Simulation summary

According to DFT-LDA, Ti-substituted Pbca HfO2 (antipolar orthorhombic), Ti/(all cations) = 12.5% (polar-phase (001) in-plane lattice, ε∥ = +2%, this phase in its lowest-energy epitaxial orientation, single quasirandom Hf28Ti4O64 supercell) (remark: not checked against measurements) has a relative energy with respect to the ferroelectric Pca2_1 film of -21.2 meV per formula unit.
At the r2SCAN-D4/SMD//B3LYP-D4 with no outer waters level, ligand substitution in water (C5H7NO4²⁻ + [Fe(H2O)6]³⁺ ⇌ [Fe(C5H8NO4)(OH)(H2O)3]⁺ + 2 H2O) (ligand, in any protonation state: L-glutamate) (remark: the same calculation in ωB97M-V/SMD missed its lab check; the method's mean absolute error on like measurements is 10.1 log units) shows a log K for binding at 25 °C of 35.9.